PBEsol gives ordered Ta0.5Nb0.5Co2 [F-43m] (+2% [001] uniaxial strain) a ρ_calc of 11.41 g cm⁻³, an avg. NN distance rNN of 2.472 Å, a shortest center-to-vertex distance in the Nb coordination polyhedron of 2.748 Å, a first-shell Nb bond distance (max.) of 2.889 Å and an average transverse strain of -0.608 %.